1. MgTiTa2O8 [P2]: DFT-PBE (remark: doubtful) mean electron effective mass 2.59 m_e
2. InGaP2 [Pmmn]: DFT-r2SCAN density of states within about 0.2 eV of the Fermi level 0.288 states/eV per atom
3. Heusler VMn2Al [No. 225]: DFT-PBEsol (remark: doubtful) density 6.590 g/cm³, mean distance to the nearest neighbour 2.486 Å, lattice constant a 5.742 Å, mean distance from the Mn site to its 8 nearest neighbours 2.486 Å; vs lab value: a = 5.932 Å (L2_1)
4. Ti3MoSi3Ge [No. 25], +2.4% equibiaxial strain in (001): DFT-PBEsol calculated band gap 0.00 eV
5. KLaHf2O6 [No. 123]: SevenNet-l3i5 (machine-learned potential) (remark: without LO-TO splitting) highest zone-center phonon frequency 749 cm-1
6. spinel CdCr2Se4 [Fd-3m]: DFT-PBE density 5.517 g/cm³, mean distance to the nearest neighbour 2.570 Å, lattice constant a 10.86 Å, mean distance from the Cd site to its 4 nearest neighbours 2.647 Å; vs lab value: density = 5.702 g/cm³ (spinel, X-ray density), a = 10.755 Å (spinel)
7. VMnB4 [No. 47]: DFT-PBEsol net magnetic moment 0.00 μB/atom
8. ordered Ni2Ge0.5Si0.5 [No. 59], -1.6% [010] uniaxial strain: DFT-PBE calculated band gap 0.00 eV
9. vacancy-ordered double perovskite cesium tin(IV) iodide, -0.5% equibiaxial strain in (110): DFT-PBE energy relative to the unstrained cell 0.104 meV/atom, mean in-plane stress, positive in tension -0.069 GPa
10. TiSnSe4 [No. 156], +1.5% [0001] uniaxial strain: PET-MAD-S 1.6+D3(BJ) (machine-learned potential) lowest optical phonon at the zone centre (negative if imaginary) 19.21 cm⁻¹
11. Y2AlVO7 [No. 8]: DFT-PBEsol mean distance from the Al site to its 4 nearest neighbours 1.783 Å
12. Ca2Ti2MnO8 [No. 12], -1% equibiaxial strain in (001): DFT-PBEsol lowest optical phonon at the zone centre (negative if imaginary) 110.3 cm⁻¹
13. lanthanum lutetium oxide [No. 156]: SevenNet-0 (machine-learned potential) (remark: doubtful: the cell is unstable against strain in DFT) elastic constant C11 182.6 GPa, elastic constant C12 151.6 GPa, elastic constant C13 75.34 GPa, elastic constant C33 143.7 GPa, elastic constant C44 54.07 GPa
14. WRu2Co3 [No. 156]: DFT-PBEsol density of states within about 0.2 eV of the Fermi level 1.155 states/eV per atom, spin polarisation near the Fermi level -2.70 %, largest spin moment on one atom 1.229 μB
15. NbMoS4 [No. 164], +1.6% equibiaxial strain in (0001): r2SCAN+D3(BJ) strain normal to the (0001) plane -0.517 %
16. Fe2Co4SbSi [No. 166]: MACE-MPA-0 (machine-learned potential) bulk modulus 202 GPa